Relaxed structures from a DFT study of interstitial C at the threading edge (a-type) dislocation in AlN (P63mc)

They can include metastable forms and reference structures, such as a clean host or a free molecule. Learned potentials proposed many of the starting structures, and made any amorphous part.

The defect in the perfect supercell (Al336CN336, charge -2), relaxed in r2SCAN:
673
Lattice="17.088 -18.8346 0 20.1949 18.8346 0 0 0 9.9566" pbc="T T T"
Al 32.457 -0.846 0.033
Al 35.895 -0.846 0.033
Al 34.176 1.401 0.001
N 34.176 -0.696 0.439
N 17.146 -17.009 1.865
N 15.54 -14.37 1.873
N 18.668 -14.338 1.878
N 21.769 -14.346 1.884
N 10.875 -11.671 1.881
N 13.982 -11.675 1.88
N 17.089 -11.671 1.882
N 20.205 -11.657 1.884
N 23.31 -11.659 1.886
N 9.326 -8.978 1.885
N 12.431 -8.981 1.885
N 15.534 -8.981 1.885
N 18.64 -8.977 1.886
N 21.749 -8.971 1.887
N 24.854 -8.972 1.886
N 7.778 -6.287 1.886
N 10.882 -6.288 1.887
N 13.984 -6.288 1.887
N 17.085 -6.287 1.887
N 20.189 -6.284 1.888
N 23.293 -6.282 1.887
N 26.397 -6.284 1.885
N 29.502 -6.288 1.879
N 6.237 -3.594 1.886
N 9.336 -3.594 1.887
N 12.435 -3.594 1.888
N 15.534 -3.593 1.889
N 18.634 -3.592 1.888
N 21.734 -3.591 1.888
N 24.833 -3.591 1.886
N 27.931 -3.595 1.884
N 31.028 -3.598 1.87
N 1.661 -0.899 1.875
N 4.716 -0.897 1.883
N 7.798 -0.899 1.886
N 10.89 -0.899 1.888
N 13.986 -0.899 1.889
N 17.083 -0.898 1.889
N 20.179 -0.897 1.888
N 23.272 -0.896 1.886
N 26.353 -0.894 1.883
N 29.408 -0.898 1.875
N 34.176 1.729 1.895
N 3.149 1.801 1.881
N 6.243 1.797 1.885
N 9.339 1.795 1.887
N 12.436 1.795 1.888
N 15.534 1.796 1.888
N 18.632 1.796 1.888
N 21.73 1.797 1.887
N 24.826 1.799 1.885
N 27.921 1.803 1.881
N 31.013 1.826 1.865
N 7.782 4.487 1.886
N 10.883 4.487 1.887
N 13.984 4.488 1.888
N 17.085 4.489 1.887
N 20.185 4.489 1.887
N 23.286 4.489 1.885
N 26.388 4.49 1.883
N 29.49 4.497 1.877
N 32.618 4.465 1.873
N 9.326 7.175 1.886
N 12.431 7.178 1.886
N 15.534 7.181 1.885
N 18.637 7.182 1.885
N 21.742 7.179 1.885
N 24.847 7.177 1.884
N 27.953 7.178 1.883
N 10.871 9.863 1.885
N 13.98 9.871 1.883
N 17.087 9.876 1.881
N 20.194 9.871 1.883
N 23.303 9.863 1.884
N 26.41 9.863 1.885
N 21.761 12.546 1.879
N 24.867 12.549 1.884
N 15.531 12.572 1.878
N 18.644 12.572 1.878
N 20.236 15.236 1.87
N 23.333 15.238 1.884
N 17.088 15.285 1.855
N 32.357 -0.859 2.017
N 35.995 -0.86 2.017
Al 34.176 -1.611 2.198
Al 13.981 -15.303 2.432
Al 15.539 14.405 2.448
Al 18.637 14.404 2.448
Al 17.105 -15.242 2.461
Al 20.209 -15.248 2.47
Al 12.431 -12.588 2.464
Al 15.533 -12.588 2.465
Al 18.648 -12.559 2.471
Al 21.755 -12.558 2.474
Al 10.878 -9.884 2.472
Al 13.982 -9.89 2.472
Al 17.086 -9.885 2.473
Al 20.196 -9.871 2.475
Al 23.303 -9.868 2.476
Al 26.41 -9.865 2.475
Al 9.328 -7.187 2.475
Al 12.432 -7.192 2.475
Al 15.534 -7.192 2.476
Al 18.638 -7.187 2.476
Al 21.744 -7.18 2.477
Al 24.85 -7.178 2.476
Al 27.958 -7.175 2.473
Al 4.677 -4.491 2.474
Al 7.781 -4.494 2.476
Al 10.883 -4.496 2.477
Al 13.984 -4.497 2.478
Al 17.085 -4.495 2.478
Al 20.187 -4.492 2.478
Al 23.29 -4.489 2.477
Al 26.393 -4.489 2.475
Al 29.5 -4.49 2.466
Al 3.166 -1.799 2.476
Al 6.246 -1.8 2.477
Al 9.339 -1.801 2.478
Al 12.436 -1.801 2.478
Al 15.535 -1.8 2.478
Al 18.633 -1.799 2.478
Al 21.731 -1.797 2.478
Al 24.824 -1.796 2.477
Al 27.903 -1.797 2.476
Al 30.939 -1.817 2.516
Al 1.581 0.89 2.457
Al 4.685 0.895 2.473
Al 7.785 0.894 2.476
Al 10.885 0.895 2.478
Al 13.985 0.895 2.478
Al 17.085 0.896 2.478
Al 20.184 0.897 2.477
Al 23.284 0.898 2.476
Al 26.384 0.898 2.473
Al 29.488 0.892 2.457
Al 32.559 0.904 2.482
Al 35.793 0.904 2.482
Al 6.227 3.587 2.475
Al 9.331 3.588 2.477
Al 12.433 3.59 2.477
Al 15.535 3.591 2.477
Al 18.636 3.592 2.477
Al 21.738 3.592 2.476
Al 24.842 3.591 2.474
Al 27.948 3.589 2.469
Al 31.052 3.594 2.461
Al 7.773 6.279 2.476
Al 10.88 6.282 2.476
Al 13.984 6.286 2.476
Al 17.087 6.288 2.475
Al 20.189 6.287 2.475
Al 23.295 6.283 2.474
Al 26.402 6.279 2.473
Al 29.51 6.277 2.471
Al 12.431 8.978 2.474
Al 15.536 8.984 2.472
Al 18.638 8.984 2.471
Al 21.744 8.978 2.473
Al 24.854 8.969 2.474
Al 27.962 8.965 2.474
Al 13.985 11.678 2.469
Al 17.088 11.688 2.463
Al 20.19 11.678 2.468
Al 23.306 11.658 2.472
Al 26.415 11.654 2.475
Al 21.765 14.343 2.466
Al 20.326 17.017 2.516
N 13.982 -15.251 4.345
N 34.176 -1.749 4.258
N 17.108 -15.233 4.359
N 20.214 -15.244 4.369
N 12.427 -12.568 4.367
N 15.538 -12.568 4.367
N 18.652 -12.553 4.37
N 21.758 -12.555 4.374
N 10.876 -9.876 4.373
N 13.983 -9.879 4.372
N 17.089 -9.876 4.373
N 20.197 -9.867 4.375
N 23.303 -9.867 4.376
N 26.408 -9.867 4.375
N 9.328 -7.184 4.375
N 12.432 -7.187 4.375
N 15.535 -7.187 4.376
N 18.638 -7.184 4.376
N 21.743 -7.179 4.376
N 24.847 -7.179 4.375
N 27.953 -7.179 4.373
N 4.682 -4.491 4.374
N 7.784 -4.493 4.376
N 10.885 -4.495 4.377
N 13.985 -4.495 4.377
N 17.085 -4.494 4.377
N 20.185 -4.491 4.377
N 23.287 -4.489 4.376
N 26.388 -4.49 4.374
N 29.491 -4.494 4.369
N 3.153 -1.8 4.375
N 6.245 -1.8 4.375
N 9.34 -1.801 4.377
N 12.437 -1.801 4.378
N 15.535 -1.801 4.378
N 18.633 -1.8 4.378
N 21.73 -1.798 4.377
N 24.825 -1.798 4.375
N 27.916 -1.798 4.375
N 30.987 -1.821 4.397
N 1.588 0.894 4.358
N 4.689 0.895 4.372
N 7.788 0.894 4.376
N 10.887 0.893 4.377
N 13.985 0.894 4.378
N 17.084 0.894 4.378
N 20.183 0.895 4.377
N 23.281 0.897 4.375
N 26.38 0.897 4.372
N 29.482 0.895 4.358
N 32.594 0.94 4.367
N 35.758 0.939 4.367
N 6.23 3.588 4.374
N 9.332 3.587 4.376
N 12.434 3.587 4.377
N 15.535 3.588 4.377
N 18.635 3.589 4.377
N 21.736 3.59 4.376
N 24.839 3.591 4.374
N 27.944 3.592 4.369
N 31.05 3.602 4.359
N 7.774 6.278 4.376
N 10.879 6.279 4.376
N 13.983 6.281 4.375
N 17.086 6.282 4.375
N 20.189 6.282 4.375
N 23.294 6.282 4.374
N 26.4 6.281 4.373
N 29.507 6.283 4.37
N 12.428 8.972 4.374
N 15.535 8.975 4.372
N 18.639 8.975 4.371
N 21.746 8.973 4.373
N 24.855 8.969 4.374
N 27.962 8.968 4.373
N 13.978 11.666 4.369
N 17.087 11.671 4.363
N 20.197 11.666 4.368
N 23.311 11.655 4.372
N 26.417 11.655 4.374
N 21.772 14.34 4.368
N 15.523 14.368 4.351
N 18.652 14.368 4.351
N 20.277 17.013 4.397
Al 32.602 -0.895 4.85
Al 35.751 -0.896 4.85
Al 17.115 -17.036 4.945
Al 31.043 1.8 4.945
Al 34.176 1.783 4.943
Al 15.537 12.587 4.948
Al 18.638 12.587 4.948
Al 17.088 15.313 4.893
Al 15.53 -14.376 4.953
Al 18.651 -14.353 4.957
Al 21.758 -14.352 4.962
Al 10.878 -11.677 4.96
Al 13.982 -11.684 4.958
Al 17.086 -11.678 4.96
Al 20.199 -11.664 4.963
Al 23.306 -11.661 4.965
Al 9.325 -8.981 4.963
Al 12.431 -8.987 4.963
Al 15.533 -8.987 4.963
Al 18.638 -8.981 4.964
Al 21.748 -8.973 4.965
Al 24.855 -8.97 4.965
Al 7.775 -6.287 4.965
Al 10.88 -6.291 4.965
Al 13.983 -6.292 4.965
Al 17.085 -6.29 4.966
Al 20.19 -6.286 4.966
Al 23.297 -6.282 4.966
Al 26.404 -6.279 4.964
Al 29.511 -6.275 4.961
Al 6.227 -3.593 4.965
Al 9.332 -3.596 4.966
Al 12.433 -3.597 4.967
Al 15.534 -3.596 4.967
Al 18.636 -3.594 4.967
Al 21.738 -3.592 4.966
Al 24.843 -3.59 4.965
Al 27.95 -3.588 4.962
Al 31.055 -3.59 4.967
Al 1.59 -0.897 4.973
Al 4.688 -0.899 4.965
Al 7.786 -0.9 4.966
Al 10.885 -0.901 4.967
Al 13.985 -0.901 4.968
Al 17.084 -0.899 4.968
Al 20.184 -0.898 4.967
Al 23.284 -0.897 4.966
Al 26.382 -0.896 4.965
Al 29.48 -0.895 4.973
Al 3.124 1.791 4.956
Al 6.23 1.793 4.964
Al 9.333 1.793 4.966
Al 12.434 1.795 4.967
Al 15.535 1.796 4.967
Al 18.635 1.797 4.967
Al 21.736 1.797 4.966
Al 24.839 1.796 4.963
Al 27.945 1.793 4.956
Al 7.776 4.485 4.965
Al 10.881 4.488 4.966
Al 13.984 4.491 4.966
Al 17.086 4.492 4.966
Al 20.188 4.491 4.965
Al 23.292 4.489 4.964
Al 26.399 4.485 4.962
Al 29.507 4.483 4.957
Al 32.628 4.459 4.953
Al 9.325 7.177 4.965
Al 12.431 7.183 4.965
Al 15.535 7.188 4.963
Al 18.638 7.188 4.963
Al 21.743 7.183 4.963
Al 24.851 7.176 4.963
Al 27.959 7.172 4.962
Al 10.875 9.869 4.964
Al 13.984 9.881 4.96
Al 17.087 9.887 4.958
Al 20.191 9.881 4.96
Al 23.301 9.868 4.963
Al 26.41 9.863 4.963
Al 21.753 12.559 4.96
Al 24.861 12.554 4.963
Al 20.209 15.244 4.967
Al 23.315 15.245 4.962
N 32.576 -0.88 6.744
N 35.776 -0.88 6.744
N 17.142 -17.024 6.825
N 31.016 1.811 6.825
N 34.176 1.769 6.837
N 15.533 12.565 6.847
N 18.642 12.565 6.847
N 17.088 15.267 6.806
N 15.534 -14.373 6.856
N 18.663 -14.345 6.855
N 21.767 -14.347 6.861
N 10.876 -11.672 6.861
N 13.982 -11.676 6.859
N 17.088 -11.672 6.861
N 20.204 -11.659 6.862
N 23.31 -11.659 6.864
N 9.326 -8.978 6.864
N 12.431 -8.981 6.863
N 15.534 -8.981 6.863
N 18.64 -8.978 6.864
N 21.749 -8.971 6.865
N 24.855 -8.97 6.865
N 7.777 -6.286 6.864
N 10.882 -6.288 6.865
N 13.984 -6.288 6.865
N 17.085 -6.287 6.866
N 20.189 -6.284 6.866
N 23.295 -6.282 6.865
N 26.4 -6.281 6.863
N 29.507 -6.279 6.86
N 6.232 -3.593 6.864
N 9.334 -3.594 6.866
N 12.435 -3.594 6.867
N 15.534 -3.593 6.867
N 18.635 -3.592 6.867
N 21.736 -3.591 6.866
N 24.839 -3.59 6.864
N 27.944 -3.59 6.861
N 31.054 -3.592 6.861
N 1.595 -0.891 6.864
N 4.694 -0.897 6.862
N 7.791 -0.899 6.865
N 10.888 -0.899 6.866
N 13.985 -0.899 6.867
N 17.084 -0.898 6.867
N 20.181 -0.898 6.866
N 23.279 -0.896 6.865
N 26.376 -0.895 6.862
N 29.474 -0.889 6.863
N 3.142 1.798 6.855
N 6.239 1.795 6.863
N 9.337 1.794 6.865
N 12.436 1.795 6.867
N 15.534 1.795 6.867
N 18.633 1.796 6.866
N 21.732 1.797 6.865
N 24.83 1.798 6.862
N 27.928 1.8 6.855
N 7.781 4.486 6.864
N 10.883 4.487 6.865
N 13.984 4.488 6.866
N 17.085 4.489 6.865
N 20.186 4.489 6.865
N 23.288 4.489 6.863
N 26.391 4.489 6.86
N 29.496 4.491 6.854
N 32.625 4.462 6.856
N 9.326 7.176 6.865
N 12.43 7.178 6.864
N 15.534 7.181 6.863
N 18.638 7.181 6.863
N 21.742 7.179 6.863
N 24.848 7.177 6.863
N 27.955 7.176 6.861
N 10.872 9.865 6.863
N 13.98 9.871 6.86
N 17.087 9.873 6.858
N 20.194 9.871 6.859
N 23.302 9.865 6.862
N 26.41 9.863 6.863
N 21.756 12.555 6.86
N 24.864 12.552 6.863
N 20.21 15.242 6.861
N 23.32 15.243 6.861
Al 17.1 -15.255 7.441
Al 20.207 -15.249 7.447
Al 18.646 -12.563 7.449
Al 31.072 -1.776 7.426
Al 34.176 -1.72 7.372
Al 1.576 0.899 7.447
Al 29.493 0.901 7.447
Al 32.584 0.886 7.394
Al 35.769 0.886 7.394
Al 27.95 3.588 7.447
Al 31.058 3.581 7.44
Al 29.512 6.273 7.449
Al 15.536 8.982 7.449
Al 18.639 8.982 7.449
Al 13.986 11.676 7.446
Al 17.088 11.681 7.441
Al 20.189 11.676 7.446
Al 15.547 14.382 7.436
Al 18.629 14.382 7.436
Al 20.192 17.058 7.426
Al 13.981 -15.307 7.485
Al 12.432 -12.591 7.45
Al 15.532 -12.591 7.451
Al 21.754 -12.558 7.452
Al 10.879 -9.885 7.452
Al 13.982 -9.891 7.452
Al 17.085 -9.886 7.453
Al 20.195 -9.872 7.453
Al 23.303 -9.867 7.454
Al 26.411 -9.864 7.454
Al 9.327 -7.187 7.454
Al 12.431 -7.193 7.454
Al 15.534 -7.192 7.454
Al 18.638 -7.187 7.455
Al 21.745 -7.18 7.455
Al 24.852 -7.176 7.454
Al 27.962 -7.171 7.452
Al 4.669 -4.487 7.452
Al 7.777 -4.492 7.454
Al 10.882 -4.496 7.455
Al 13.984 -4.497 7.456
Al 17.085 -4.495 7.456
Al 20.188 -4.492 7.456
Al 23.293 -4.488 7.455
Al 26.401 -4.484 7.453
Al 29.512 -4.477 7.454
Al 3.128 -1.795 7.451
Al 6.233 -1.799 7.453
Al 9.334 -1.8 7.455
Al 12.435 -1.801 7.456
Al 15.535 -1.8 7.457
Al 18.635 -1.799 7.456
Al 21.735 -1.797 7.455
Al 24.837 -1.795 7.454
Al 27.941 -1.792 7.451
Al 4.68 0.895 7.451
Al 7.783 0.894 7.454
Al 10.884 0.894 7.456
Al 13.985 0.895 7.456
Al 17.085 0.896 7.456
Al 20.185 0.897 7.455
Al 23.287 0.898 7.454
Al 26.389 0.898 7.45
Al 6.225 3.587 7.452
Al 9.33 3.588 7.455
Al 12.433 3.59 7.455
Al 15.535 3.591 7.455
Al 18.637 3.592 7.455
Al 21.739 3.591 7.454
Al 24.844 3.59 7.452
Al 7.773 6.279 7.454
Al 10.879 6.282 7.454
Al 13.984 6.286 7.454
Al 17.087 6.287 7.453
Al 20.19 6.286 7.453
Al 23.295 6.283 7.452
Al 26.403 6.279 7.451
Al 12.431 8.978 7.452
Al 21.744 8.977 7.451
Al 24.853 8.97 7.452
Al 27.962 8.964 7.452
Al 23.303 11.663 7.451
Al 26.413 11.656 7.453
Al 21.752 14.357 7.453
N 17.125 -15.222 9.336
N 20.221 -15.239 9.347
N 12.43 -12.585 9.349
N 15.535 -12.585 9.349
N 18.655 -12.548 9.347
N 29.491 -4.491 9.349
N 3.17 -1.803 9.345
N 27.899 -1.802 9.345
N 30.963 -1.797 9.328
C 34.176 -1.803 9.274
N 1.619 0.904 9.346
N 26.37 0.899 9.35
N 29.45 0.906 9.346
N 32.465 0.931 9.252
N 35.887 0.931 9.252
N 27.937 3.597 9.347
N 31.033 3.613 9.335
N 29.503 6.287 9.347
N 15.533 8.969 9.35
N 18.64 8.97 9.35
N 13.971 11.65 9.346
N 17.087 11.655 9.343
N 20.204 11.651 9.346
N 15.509 14.314 9.33
N 18.666 14.314 9.33
N 21.773 14.343 9.349
N 20.301 17.037 9.328
N 13.982 -15.339 9.366
N 21.759 -12.553 9.352
N 10.878 -9.88 9.352
N 13.983 -9.886 9.351
N 17.087 -9.88 9.352
N 20.198 -9.866 9.352
N 23.303 -9.866 9.354
N 26.408 -9.867 9.353
N 9.329 -7.186 9.354
N 12.433 -7.189 9.354
N 15.535 -7.189 9.354
N 18.638 -7.185 9.354
N 21.743 -7.179 9.354
N 24.847 -7.179 9.354
N 27.952 -7.179 9.351
N 4.683 -4.492 9.351
N 7.785 -4.494 9.354
N 10.885 -4.495 9.355
N 13.985 -4.496 9.355
N 17.085 -4.494 9.356
N 20.185 -4.492 9.355
N 23.286 -4.49 9.354
N 26.387 -4.491 9.352
N 6.25 -1.801 9.351
N 9.342 -1.802 9.354
N 12.438 -1.802 9.356
N 15.535 -1.801 9.356
N 18.632 -1.8 9.356
N 21.728 -1.799 9.354
N 24.819 -1.798 9.351
N 4.7 0.896 9.35
N 7.792 0.894 9.354
N 10.888 0.893 9.355
N 13.986 0.893 9.356
N 17.084 0.894 9.356
N 20.181 0.895 9.355
N 23.278 0.896 9.353
N 6.233 3.589 9.352
N 9.333 3.587 9.354
N 12.434 3.587 9.355
N 15.535 3.587 9.355
N 18.635 3.588 9.355
N 21.736 3.589 9.354
N 24.836 3.591 9.351
N 7.775 6.279 9.354
N 10.879 6.278 9.354
N 13.983 6.279 9.354
N 17.086 6.28 9.353
N 20.189 6.28 9.353
N 23.294 6.281 9.352
N 26.399 6.283 9.351
N 12.425 8.967 9.352
N 21.748 8.968 9.351
N 24.855 8.969 9.352
N 27.961 8.969 9.351
N 23.311 11.656 9.35
N 26.418 11.655 9.352
Al 17.142 -17.017 9.916
Al 15.514 -14.419 9.924
Al 18.658 -14.345 9.935
Al 21.763 -14.349 9.941
Al 10.882 -11.686 9.936
Al 13.982 -11.695 9.935
Al 17.082 -11.687 9.937
Al 20.2 -11.661 9.941
Al 23.308 -11.66 9.943
Al 9.327 -8.983 9.941
Al 12.432 -8.99 9.941
Al 15.533 -8.99 9.941
Al 18.637 -8.983 9.942
Al 21.748 -8.972 9.943
Al 24.855 -8.969 9.943
Al 7.775 -6.287 9.942
Al 10.881 -6.292 9.943
Al 13.983 -6.293 9.944
Al 17.085 -6.291 9.944
Al 20.189 -6.287 9.944
Al 23.296 -6.282 9.943
Al 26.403 -6.279 9.941
Al 29.513 -6.274 9.936
Al 6.229 -3.594 9.942
Al 9.332 -3.596 9.944
Al 12.434 -3.597 9.945
Al 15.534 -3.597 9.945
Al 18.635 -3.595 9.945
Al 21.738 -3.592 9.944
Al 24.842 -3.59 9.942
Al 27.948 -3.588 9.939
Al 31.067 -3.575 9.922
Al 1.619 -0.895 9.934
Al 4.697 -0.899 9.94
Al 7.789 -0.901 9.943
Al 10.887 -0.901 9.945
Al 13.985 -0.901 9.946
Al 17.084 -0.9 9.946
Al 20.183 -0.899 9.945
Al 23.28 -0.897 9.943
Al 26.373 -0.896 9.94
Al 29.45 -0.894 9.934
Al 3.143 1.798 9.94
Al 6.237 1.794 9.943
Al 9.335 1.794 9.945
Al 12.435 1.794 9.945
Al 15.535 1.795 9.945
Al 18.634 1.796 9.945
Al 21.734 1.797 9.944
Al 24.833 1.797 9.942
Al 27.926 1.801 9.94
Al 31.016 1.819 9.916
Al 32.644 4.416 9.924
Al 7.778 4.485 9.943
Al 10.881 4.487 9.944
Al 13.984 4.489 9.944
Al 17.086 4.491 9.944
Al 20.188 4.49 9.944
Al 23.291 4.489 9.943
Al 26.395 4.488 9.94
Al 29.5 4.491 9.935
Al 9.325 7.177 9.943
Al 12.43 7.18 9.943
Al 15.535 7.184 9.942
Al 18.639 7.184 9.941
Al 21.744 7.181 9.942
Al 24.85 7.177 9.941
Al 27.958 7.175 9.94
Al 10.874 9.869 9.941
Al 13.98 9.872 9.94
Al 17.087 9.877 9.937
Al 20.195 9.872 9.939
Al 23.301 9.868 9.94
Al 26.41 9.863 9.941
Al 15.529 12.559 9.933
Al 18.646 12.559 9.933
Al 21.751 12.56 9.936
Al 24.861 12.553 9.941
Al 17.088 15.236 9.91
Al 23.317 15.245 9.939
Al 20.198 15.258 9.922
